Calculated properties

crystal, space group, case, method, remark, result
InGaSnF₆, "P3m1, trigonal", hole-type charge carriers, r2SCAN + spin-orbit coupling, -, "S (600 K, doping 1e+18 cm⁻³) 801 μV/K; S (600 K, doping 1e+19 cm⁻³) 603 μV/K; S (600 K, doping 1e+20 cm⁻³) 404 μV/K; S (600 K, doping 1e+21 cm⁻³) 206 μV/K"
Ba(PF₆)₂, "P4̄m2, tetragonal", mobile electrons, HSE06 + spin-orbit coupling, -, "S (600 K, doping 1e+18 cm⁻³) -523 μV/K; S (600 K, doping 1e+19 cm⁻³) -327 μV/K; S (600 K, doping 1e+20 cm⁻³) -146 μV/K"
PbP₇, "P2₁/c, monoclinic", mobile electrons, HSE06 + spin-orbit coupling, -, "S (600 K, doping 1e+18 cm⁻³) -647 μV/K; S (600 K, doping 1e+19 cm⁻³) -450 μV/K; S (600 K, doping 1e+20 cm⁻³) -256 μV/K; S (600 K, doping 1e+21 cm⁻³) -89 μV/K"
BiAuSeS, "R3m, rhombohedral", mobile electrons, r2SCAN + spin-orbit coupling, "The undoped crystal's own electrons and holes change the coefficient by 10 μV/K or more up to 10¹⁹ per cm³ at 600 K and up to 10¹⁹ at 900 K, and the second set's often at heavier doping and lower temperature too. Those values hang on the gap, and on giving electrons and holes the same relaxation time. r2SCAN usually makes a gap too narrow. HSE06 gives these bands a gap of 0.71 eV", "S (600 K, doping 1e+18 cm⁻³) -167 μV/K; S (600 K, doping 1e+19 cm⁻³) -238 μV/K; S (600 K, doping 1e+20 cm⁻³) -103 μV/K"
K2TiO3, Cmcm, holes, r2SCAN + spin-orbit coupling, -, "S (600 K, doping 1e+18 cm⁻³) 793 μV/K; S (600 K, doping 1e+19 cm⁻³) 595 μV/K; S (600 K, doping 1e+20 cm⁻³) 398 μV/K; S (600 K, doping 1e+21 cm⁻³) 208 μV/K"
Zn₂SiTe₄, "I4̄2m, tetragonal", hole-type charge carriers, HSE06 + spin-orbit coupling, -, "S (600 K, doping 1e+18 cm⁻³) 611 μV/K; S (600 K, doping 1e+19 cm⁻³) 414 μV/K; S (600 K, doping 1e+20 cm⁻³) 224 μV/K; S (600 K, doping 1e+21 cm⁻³) 82 μV/K"
HfZrO₄, "P4/nbm, tetragonal", hole-type charge carriers, r2SCAN + spin-orbit coupling, -, "S (600 K, doping 1e+18 cm⁻³) 892 μV/K; S (600 K, doping 1e+19 cm⁻³) 693 μV/K; S (600 K, doping 1e+20 cm⁻³) 495 μV/K; S (600 K, doping 1e+21 cm⁻³) 298 μV/K"
PtAu₂F₆, "P2₁/c, monoclinic", mobile electrons, HSE06 + spin-orbit coupling, -, "S (600 K, doping 1e+18 cm⁻³) -731 μV/K; S (600 K, doping 1e+19 cm⁻³) -532 μV/K; S (600 K, doping 1e+20 cm⁻³) -335 μV/K; S (600 K, doping 1e+21 cm⁻³) -148 μV/K"
Bi₂Te₃, "C2/m, monoclinic", mobile electrons, HSE06 + spin-orbit coupling, -, "S (600 K, doping 1e+18 cm⁻³) -66 μV/K; S (600 K, doping 1e+19 cm⁻³) -145 μV/K; S (600 K, doping 1e+20 cm⁻³) -105 μV/K; S (600 K, doping 1e+21 cm⁻³) -27 μV/K"
SrO2, C2/c, electrons, r2SCAN + spin-orbit coupling, -, "S (600 K, doping 1e+18 cm⁻³) -744 μV/K; S (600 K, doping 1e+19 cm⁻³) -547 μV/K; S (600 K, doping 1e+20 cm⁻³) -356 μV/K; S (600 K, doping 1e+21 cm⁻³) -192 μV/K"
omeiite (OsAs₂), -, hole-type charge carriers, r2SCAN + spin-orbit coupling, "The undoped crystal's own electrons and holes change the coefficient by 10 μV/K or more up to 10¹⁸ per cm³ at 600 K and up to 10¹⁹ at 900 K, and the second set's often at heavier doping and lower temperature too. Those values, of which some even have their sign reversed, hang on the gap, and on giving electrons and holes the same relaxation time. r2SCAN usually makes a gap too narrow. HSE06 gives these bands a gap of 1.20 eV", "S (600 K, doping 1e+18 cm⁻³) 631 μV/K; S (600 K, doping 1e+19 cm⁻³) 522 μV/K; S (600 K, doping 1e+20 cm⁻³) 326 μV/K; S (600 K, doping 1e+21 cm⁻³) 143 μV/K"
K₂SrBe₂F₈, "R3̄m, rhombohedral", mobile electrons, r2SCAN + spin-orbit coupling, -, "S (600 K, doping 1e+18 cm⁻³) -511 μV/K; S (600 K, doping 1e+19 cm⁻³) -315 μV/K; S (600 K, doping 1e+20 cm⁻³) -137 μV/K"
double perovskite Ba₂ScSbO₆, -, mobile electrons, HSE06 + spin-orbit coupling, -, "S (600 K, doping 1e+18 cm⁻³) -609 μV/K; S (600 K, doping 1e+19 cm⁻³) -411 μV/K; S (600 K, doping 1e+20 cm⁻³) -221 μV/K; S (600 K, doping 1e+21 cm⁻³) -78 μV/K"
Li₂C₆H₄O₈S₂·2H₂O, "P1̄, triclinic", mobile electrons, HSE06 + spin-orbit coupling, "The electrons are so heavy that they may hop rather than move in bands, which the calculation assumes", "S (600 K, doping 1e+18 cm⁻³) -739 μV/K; S (600 K, doping 1e+19 cm⁻³) -541 μV/K; S (600 K, doping 1e+20 cm⁻³) -342 μV/K; S (600 K, doping 1e+21 cm⁻³) -138 μV/K"
half-Heusler ZrRhBi, -, mobile electrons, HSE06 + spin-orbit coupling, -, "S (600 K, doping 1e+18 cm⁻³) -743 μV/K; S (600 K, doping 1e+19 cm⁻³) -545 μV/K; S (600 K, doping 1e+20 cm⁻³) -347 μV/K; S (600 K, doping 1e+21 cm⁻³) -156 μV/K"
Ba2AuN, R-3m, electrons, HSE06 + spin-orbit coupling, -, "S (600 K, doping 1e+18 cm⁻³) -528 μV/K; S (600 K, doping 1e+19 cm⁻³) -332 μV/K; S (600 K, doping 1e+20 cm⁻³) -155 μV/K; S (600 K, doping 1e+21 cm⁻³) -55 μV/K"
stannite-type Cu₂HgSnS₄, -, hole-type charge carriers, HSE06 + spin-orbit coupling, -, "S (600 K, doping 1e+18 cm⁻³) 645 μV/K; S (600 K, doping 1e+19 cm⁻³) 451 μV/K; S (600 K, doping 1e+20 cm⁻³) 266 μV/K; S (600 K, doping 1e+21 cm⁻³) 110 μV/K"
ZnSe, "R3m, rhombohedral", mobile electrons, r2SCAN + spin-orbit coupling, -, "S (600 K, doping 1e+18 cm⁻³) -324 μV/K; S (600 K, doping 1e+19 cm⁻³) -146 μV/K; S (600 K, doping 1e+20 cm⁻³) -46 μV/K"
CsSb₂F₇, "C2/c, monoclinic", hole-type charge carriers, r2SCAN + spin-orbit coupling, -, "S (600 K, doping 1e+18 cm⁻³) 696 μV/K; S (600 K, doping 1e+19 cm⁻³) 498 μV/K; S (600 K, doping 1e+20 cm⁻³) 300 μV/K; S (600 K, doping 1e+21 cm⁻³) 107 μV/K"
Ba₃Y₄O₉, "R32, rhombohedral", mobile electrons, HSE06 + spin-orbit coupling, -, "S (600 K, doping 1e+18 cm⁻³) -598 μV/K; S (600 K, doping 1e+19 cm⁻³) -403 μV/K; S (600 K, doping 1e+20 cm⁻³) -228 μV/K; S (600 K, doping 1e+21 cm⁻³) -108 μV/K"
BeAs₂, "P2₁/c, monoclinic", hole-type charge carriers, r2SCAN + spin-orbit coupling, "The undoped crystal's own electrons and holes change the coefficient by 10 μV/K or more up to 10¹⁸ per cm³ at 900 K, and the second set's often at heavier doping and lower temperature too. Those values hang on the gap, and on giving electrons and holes the same relaxation time. r2SCAN usually makes a gap too narrow. HSE06 gives these bands a gap of 1.40 eV", "S (600 K, doping 1e+18 cm⁻³) 570 μV/K; S (600 K, doping 1e+19 cm⁻³) 372 μV/K; S (600 K, doping 1e+20 cm⁻³) 182 μV/K; S (600 K, doping 1e+21 cm⁻³) 54 μV/K"
SrCa₃Sn₂, "Pmc2₁, orthorhombic", hole-type charge carriers, r2SCAN + spin-orbit coupling, "The undoped crystal's own electrons and holes change the coefficient by 10 μV/K or more up to 10¹⁸ per cm³ at 600 K and up to 10¹⁹ at 900 K, and the second set's often at heavier doping and lower temperature too. Those values, of which some even have their sign reversed, hang on the gap, and on giving electrons and holes the same relaxation time. r2SCAN usually makes a gap too narrow. HSE06 gives these bands a gap of 0.57 eV", "S (600 K, doping 1e+18 cm⁻³) 325 μV/K; S (600 K, doping 1e+19 cm⁻³) 348 μV/K; S (600 K, doping 1e+20 cm⁻³) 169 μV/K; S (600 K, doping 1e+21 cm⁻³) 55 μV/K"
Cs₂SiF₆, "Fm3̄m, cubic", hole-type charge carriers, r2SCAN + spin-orbit coupling, "The holes are so heavy that they may hop rather than move in bands, which the calculation assumes", "S (600 K, doping 1e+18 cm⁻³) 901 μV/K; S (600 K, doping 1e+19 cm⁻³) 703 μV/K; S (600 K, doping 1e+20 cm⁻³) 504 μV/K; S (600 K, doping 1e+21 cm⁻³) 304 μV/K"
Ba₃SrS₄, "Cmmm, orthorhombic", hole-type charge carriers, r2SCAN + spin-orbit coupling, -, "S (600 K, doping 1e+18 cm⁻³) 738 μV/K; S (600 K, doping 1e+19 cm⁻³) 540 μV/K; S (600 K, doping 1e+20 cm⁻³) 346 μV/K; S (600 K, doping 1e+21 cm⁻³) 174 μV/K"
Li2ZrF6, C2/c, holes, HSE06 + spin-orbit coupling, "The holes are so heavy that they may hop rather than move in bands, which the calculation assumes", "S (600 K, doping 1e+18 cm⁻³) 823 μV/K; S (600 K, doping 1e+19 cm⁻³) 625 μV/K; S (600 K, doping 1e+20 cm⁻³) 427 μV/K; S (600 K, doping 1e+21 cm⁻³) 230 μV/K"
Ba3Hf2O5S2, I4/mmm, electrons, HSE06 + spin-orbit coupling, -, "S (600 K, doping 1e+18 cm⁻³) -624 μV/K; S (600 K, doping 1e+19 cm⁻³) -426 μV/K; S (600 K, doping 1e+20 cm⁻³) -233 μV/K; S (600 K, doping 1e+21 cm⁻³) -86 μV/K"
C₈H₁₀CdK₂N₂, "C2/c, monoclinic", mobile electrons, r2SCAN + spin-orbit coupling, -, "S (600 K, doping 1e+18 cm⁻³) -729 μV/K; S (600 K, doping 1e+19 cm⁻³) -531 μV/K; S (600 K, doping 1e+20 cm⁻³) -333 μV/K; S (600 K, doping 1e+21 cm⁻³) -136 μV/K"
γ-Ca₂SiO₄, -, hole-type charge carriers, r2SCAN + spin-orbit coupling, -, "S (600 K, doping 1e+18 cm⁻³) 781 μV/K; S (600 K, doping 1e+19 cm⁻³) 582 μV/K; S (600 K, doping 1e+20 cm⁻³) 384 μV/K; S (600 K, doping 1e+21 cm⁻³) 188 μV/K"
LaYO₂Se, "P2₁/m, monoclinic", hole-type charge carriers, HSE06 + spin-orbit coupling, -, "S (600 K, doping 1e+18 cm⁻³) 627 μV/K; S (600 K, doping 1e+19 cm⁻³) 429 μV/K; S (600 K, doping 1e+20 cm⁻³) 237 μV/K; S (600 K, doping 1e+21 cm⁻³) 78 μV/K"
ScPtP, "Pnma, orthorhombic", hole-type charge carriers, r2SCAN + spin-orbit coupling, "The undoped crystal's own electrons and holes change the coefficient by 10 μV/K or more up to 10²⁰ per cm³ at 300 K, up to 10²¹ at 600 K and up to 10²¹ at 900 K, and the second set's often at heavier doping and lower temperature too. Those values, of which some even have their sign reversed, hang on the overlap, and on giving electrons and holes the same relaxation time. r2SCAN can close a real gap. HSE06 gives these bands no gap", "S (600 K, doping 1e+18 cm⁻³) -10 μV/K; S (600 K, doping 1e+19 cm⁻³) -9 μV/K; S (600 K, doping 1e+20 cm⁻³) 3 μV/K; S (600 K, doping 1e+21 cm⁻³) 54 μV/K"
Ti₂Ni₂AlSb, "I4̄2d, tetragonal", mobile electrons, HSE06 + spin-orbit coupling, -, "S (600 K, doping 1e+18 cm⁻³) -621 μV/K; S (600 K, doping 1e+19 cm⁻³) -443 μV/K; S (600 K, doping 1e+20 cm⁻³) -252 μV/K; S (600 K, doping 1e+21 cm⁻³) -91 μV/K"
In₂Te₅, "I4/m, tetragonal", mobile electrons, r2SCAN + spin-orbit coupling, "The undoped crystal's own electrons and holes change the coefficient by 10 μV/K or more up to 10¹⁸ per cm³ at 900 K, and the second set's often at heavier doping and lower temperature too. Those values hang on the gap, and on giving electrons and holes the same relaxation time. r2SCAN usually makes a gap too narrow. HSE06 gives these bands a gap of 1.45 eV", "S (600 K, doping 1e+18 cm⁻³) -608 μV/K; S (600 K, doping 1e+19 cm⁻³) -412 μV/K; S (600 K, doping 1e+20 cm⁻³) -229 μV/K; S (600 K, doping 1e+21 cm⁻³) -88 μV/K"